DFT results

crystal  system  functional  remark  result
Si(100)-(2×1), with one F on each dimer atom  one impact of a neutral 25 eV Ne atom, incident along the normal, aimed at a point 0.1 Å from the highest Si atom, on a line that passes 0.59 Å from F 1.5 Å above the top and 0.10 Å from Si at the top, slab at 0 K  r²SCAN molecular dynamics  not checked against measurements; one trajectory, not a mean  number of bonds of the slab remaining broken among retained atoms, after relaxation 2; N_new, new bonds in the slab between remaining atoms after relaxing 2
reconstructed β-Si3N4(0001) surface, free of adsorbates  one impact of a neutral 25 eV H atom, θ = 0°, aim point 0.1 Å from the topmost Si, impact parameter 0.10 Å to an Si 0.6 Å below the top and 1.66 Å to an N at the top, T = 0 K  r²SCAN molecular dynamics  not checked against measurements; the pseudopotentials make the closest collision's repulsion too low; one trajectory, not a mean  substrate broken-bond count (final state) 0.00